First-principles data

When GST124 (space group I-4m2, no. 119) (at 0.5 GPa) is calculated with PET-OMat-S (machine-learned potential), the volume is 32 Å³/atom.
We ran BLYP on elpasolite CLLB and found that its volume is 40 Å³/atom.